DFT results

| compound | space group | system | functional | remark | result |
|---|---|---|---|---|---|
| clean TiN(100) slab | - | C atom (bonded to 2 H, N and C; one of 2 alike) of intact adsorbed trimethyl(pyrrolidino)silane, coverage 0.86 per nm² | RPBE ΔSCF on r²SCAN+rVV10 geometries | its lab check passed, but had no case like this; the hole is probably overscreened in this small cell | C 1s binding energy (referenced to the Fermi level, calibrated to one measured line) 287.01 eV |
| SiH2(NEt2)2 adsorbed on hydroxylated bixbyite Y2O3(111), with 3.1 bridging OH per nm² | - | coverage 0.52 per nm², intact | r²SCAN+rVV10 | not checked against measurements | adsorption energy E_ads (negative = exothermic) -2.08 eV |
| single Mo adatom on uncoated ZrN(100) | - | unreacted with the surface | DFT (PBEsol) | the same calculation in r2SCAN+rVV10 missed its lab check | E_bind vs. free atom (> 0 if bound) 3.62 eV |
| 5-layer stack of BN in Ab Bc Cb Bc Ca stacking | - | sites lettered from the bottom, anions in capitals | DFT (LDA) | not checked against measurements | lattice const. (fixed to the 1L value) 2.489 Å; electrostatic potential difference (vacuum above minus vacuum below) 301.1 mV; 2D polarization Pz (+z upward, normal to the layers) 2.666 pC/m |
| antipolar o-Hf0.5Zr0.5O2 (211) film (Pbca, freestanding, 5 cation layers thick) | - | indexed on a 10.0 × 5.2 × 5.1 Å cell, Hf and Zr in alternate planes, with 4 H2O taken up on each face per 90 Å² cell | r²SCAN+rVV10 | not checked against measurements; sensitive to the arrangement of H | layer-averaged bond length for cation layer 1 (layer 1 at the face with the higher vacuum level) 2.142 Å; layer-averaged bond length for cation layer 2 (layer 1 at the face with the higher vacuum level) 2.142 Å; layer-averaged bond length for cation layer 3 (layer 1 at the face with the higher vacuum level) 2.141 Å; layer-averaged bond length for cation layer 4 (layer 1 at the face with the higher vacuum level) 2.141 Å; layer-averaged bond length for cation layer 5 (layer 1 at the face with the higher vacuum level) 2.142 Å |
| bare AlN(10-10) | - | recoil ejection of N from the surface, kick 50° from the outward normal at a random open azimuth to the N atom, which has 3 N-Al bonds to the surface and is outermost, 0.93 nm² cell at 0 K, one trajectory after a recoil of 10.58 eV | r²SCAN molecular dynamics | - | normal component of the N kinetic energy after 7.17 fs 4.00 eV; normal component of the N kinetic energy after 14.41 fs 2.69 eV; normal component of the N kinetic energy after 24.37 fs 1.67 eV; normal component of the N kinetic energy after 34.81 fs 1.15 eV; normal component of the N kinetic energy after 49.42 fs 0.74 eV; normal component of the N kinetic energy after 66.58 fs 0.49 eV |
| vapor-phase elimination of atomic H from NH2OH to give HONH | - | parent molecule: hydroxylamine | PBE0-D3(BJ)//ωB97X-D3(BJ) | not checked against measurements | bond dissociation energy (BDE) at 0 K 3.41 eV |
| amorphous oxide of In and Zn in the atomic ratio 1:5 | - | Zn atom (bonded to 4 O; 3.07 Å from the defect) at an O vacancy (charge +2; the missing O was bonded to 4 Zn; nearest metals Zn at 1.9 Å, Zn at 2.3 Å, Zn at 2.3 Å, Zn at 2.6 Å and Zn at 3.1 Å) | DFT (r2SCAN) | such values missed their lab check; a learned potential made the glass | zinc-67 quadrupolar coupling C_Q 20.9 MHz; quadrupole asymmetry parameter η 0.76 |
| Yb-doped monoclinic Hf0.5Zr0.5O2 (P21/c) with Yb on 18.8% of cation sites and charge-compensating vacancies on 4.69% of O sites | - | stress-free, one quasi-random Hf13Zr13Yb6O61 cell | DFT (r2SCAN) | not checked against measurements; the monoclinic phase is strongly distorted; 4f levels left out | theoretical band gap (counting any defect levels) 4.15 eV |
| aqueous conversion of [Pb(OH)(H2O)4]⁺ (roughly square pyramidal, singlet) to [Pb(OH)(H2O)]⁺ (bent, singlet) | - | balanced by liquid water | ωB97M-V/SMD//B3LYP-D4 with no outer waters | not checked against measurements | standard ΔG at 25 °C -2.7 kJ mol⁻¹ |
| (Zn, Si) co-doped layered hexagonal AlN with 8.33% Zn and 8.33% Si on the cation sites, layers held flat | - | clamped to the wurtzite phase's (0001) plane at -1% biaxial strain, one quasi-random Al40Zn4Si4N48 cell | HSE06 on r²SCAN+rVV10 geometries | not checked against measurements | energy of the highest occupied state measured from the wurtzite film's, with the anions as the common reference 0.94 eV; lowest unoccupied eigenvalue with the wurtzite film's set to zero (anion alignment) 0.63 eV |
| the gas-phase dissociative electron attachment e⁻ + Ga(dmae) → Ga⁻ + dmae | - | dmae: 2-dimethylaminoethoxo | CCSD(T)//ωB97X-D3(BJ) | not checked against measurements; an atom's spin-orbit lowering may be too small | reaction threshold energy from thermochemistry at 0 K 4.31 eV |
| hydroxylated monoclinic ZrO2(-111), with 4.5 bridging OH per nm² | - | N atom (in C9H17N2O3Zr; bonded to 2 C and Zr, and to Zr of the surface; one of 2 alike) of the adsorbed product of the step O-Zr(C5H5)(NMe2)2* + O3 → O-Zr(NMe2)2(C5H5O3)* (earlier: ZrCp(NMe2)3 binds at O-H and loses NMe2 as HNMe2), coverage 0.75 per nm² | HSE06 ΔSCF on r²SCAN+rVV10 geometries | its lab check passed, but had no case like this; the product may have lower forms | N 1s binding energy (referenced to the vacuum level of the adsorbate-free surface, calibrated to one measured line) 402.68 eV |
| bare m-HfO2(001) surface | - | surface Hf atom (bonded to 6 O, and to O of the adsorbate; 1.1 Å below the adsorbate-free surface's top heavy atom) beside intact adsorbed EtOH, coverage 0.95 per nm² | PBEsol ΔSCF on r²SCAN+rVV10 geometries | its lab check passed, but had no case like this; the surface is metastable, as it has a lower form; at best metastable, as a reacted form is lower; less sure for a transition metal in a compound | ΔEB(Hf 4f7/2) relative to the substrate line 0.12 eV |
| α-Al2O3 | R-3c | C on Al's site, charge +2, spin 1/2, about C1 symmetry, nucleus: C with 3 O at 1.29 to 1.30 Å, part of the defect, 2.85 Å from the atom with the most spin | PBEsol on HSE06 geometries | - | carbon-13 contact hyperfine coupling -0.33 MHz; dipolar ¹³C hyperfine coupling constant T (A∥ = a_iso + 2T) 0.54 MHz; spin density integrated over the atom's Voronoi cell 0.000 electrons |
| gaseous NbF5(PH3) | - | name: pentafluoro(phosphine)niobium | r²SCAN-D4//ωB97X-D3(BJ) | not checked against measurements | vertical IE 11.37 eV; vertical EA 0.61 eV; electron affinity E(optimized neutral) − E(optimized anion) 1.42 eV; vertical photodetachment energy of the anion 1.95 eV |
| gaseous CuO2 | - | name: copper dioxide | ωB97M-V//ωB97X-D3(BJ) | a ground state's spin is unsure | change in cation energy upon geometry optimization from the neutral structure (cation rearranges) -0.53 eV; anion relaxation energy (E_relaxed − E_neutral geometry) 0.00 eV |
| gaseous IrH2F2 | - | name: difluorodihydridoiridium | ωB97M-V//ωB97X-D3(BJ) | not checked against measurements | vertical IE 10.28 eV; adiabatic ionization energy (rearranged cation) 9.42 eV; vertical EA 1.85 eV; electron affinity E(optimized neutral) − E(optimized anion) 2.36 eV; vertical photodetachment energy of the anion 2.72 eV |
| reaction Al(Me-amd)(C2H5)2* → Al(C2H5)2* + Me-amd* on Al-terminated θ-CuAl2(001) | - | Me-amd: N,N'-dimethylacetamidinate | RPBE//rev-vdW-DF2 | a lower path, on which other bonds change too, may exist; DFT didn't follow the whole path | forward activation barrier from the adsorbed reactant 1.29 eV; TS energy vs. gas-phase reactant 1.37 eV |
| gas-phase electron-impact dissociative ionization e + TiF2Cl → TiFCl⁺ + F + 2e | - | - | PBE0-D3(BJ)//ωB97X-D3(BJ) | not checked against measurements; an electronic state is unsure | reaction threshold energy from thermochemistry at 0 K 14.07 eV |
| short-circuited metal-insulator-metal stack (metal: Al(111), insulator: wurtzite Al0.67Sc0.33N(0001)) | - | 8 cation planes thick, ordered alloy with zigzag chains of the rarer cation, fcc Al strained to fit the film, abrupt single-domain model, with 1/3 O added for each outermost cation at its top interface, polarized away from the top interface, at the interface that the polarization points toward | r²SCAN+rVV10 | not checked against measurements; an electrode reconstructed | surface density of atomic contacts between the film's aluminum and the electrode's aluminum 3.6 per nm²; min. Al–Al contact length, film to electrode 2.80 Å; ⟨d⟩ of Al(film)–Al(electrode) contacts 2.80 Å; areal density of contacts between scandium in the film and aluminum in the electrode 10.9 per nm²; closest Sc(film)···Al(electrode) contact 3.15 Å; ⟨d⟩ of Sc(film)–Al(electrode) contacts 3.15 Å |
| the gas-phase abstraction Ir(EtCp)(chd) + OH → Ir(cyclo[C(CHCH3)CHCHCHCH])(chd) + H2O | - | chd: 1,3-cyclohexadiene | ωB97M-V//ωB97X-D3(BJ) | this method missed its lab check on activation energies | enthalpy of activation at 298 K (doublet pathway, from separated reactants) -14.7 kJ mol⁻¹ |
| a-Ta2O5 slab with 4.7 surface OH per nm² | - | reaction O-H* + Ru(tmm)(CO)3 → O-Ru(CO)3(tmm·H)* (Ru(tmm)(CO)3 = tricarbonyl(trimethylenemethane)ruthenium) at a full inhibitor layer of butanethiol (bound by BuSH + OH* → C4H9S* + H2O; 3.1 per nm²), less one molecule per cell,, 1.27 nm² cell, gas at 10 Pa | transition-state theory on r²SCAN+rVV10 | not checked against measurements; an unconfirmed saddle; one patch of a glass that a learned potential made; the slab has a lower form; with estimated vibrations | Arrhenius activation energy referenced to the adsorbed state at 250 °C 0.84 eV; log10(ν / s⁻¹) of the reaction out of the adsorbed state at 250 °C 12.4; log10 of the rate constant from the adsorbed state in s⁻¹ at 250 °C 4.3; log kb (base 10, backward reaction, s⁻¹) at 250 °C 5.3; log10 of forward reaction events per site per second at 250 °C, disregarding the reverse reaction -0.8 |
| amorphous HfO2 layer between (001)-oriented TiN electrodes | - | O atom (bonded to 4 Hf at 2.04 to 2.83 Å; 2.6 Å from the defect's centre; 4.5 Å into the amorphous HfO2 from the electrode's outer plane) at an O vacancy (4.3 Å into the amorphous HfO2 from the electrode's outer plane) in a stack | LAK ΔSCF on r²SCAN geometries | atoms' shifts narrowly missed their lab check; one small model of the interface; the stack has a lower, rebuilt form; the oxide's binding energies are probably too high | O 1s binding energy relative to the Fermi level, calibrated to one measured line 531.23 eV |